When the initial uptake of MoCl5 after the inhibitor ethanol (100 Pa; a layer with a one-molecule gap in each cell wherever it stays) on uncovered Mo(110) compared with OH/NH-terminated β-Si$_3$N$_4$(0001) (6.0 and 6.0 per nm² respectively) (precursor at 10 Pa) is calculated with transition-state theory on optB88-vdW//r²SCAN+rVV10 (no better than guessing on published processes) (remark: r2SCAN+rVV10 missed its lab check on sticking probabilities; first steps on ideal surfaces, not a film's selectivity; the limits are for a further step that takes 1 s or no time; the slab has a lower form; this approach missed its lab check on selectivity; uptake on Mo(110) is rough; uptake on hydroxylated Si3N4 may be too high), the lower limit of log10 of the uptake rate on Mo(110) over that on hydroxylated Si3N4 (250 °C) is 0.0 and the upper limit of log10 of the uptake rate on Mo(110) over that on hydroxylated Si3N4 (250 °C) is 4.1.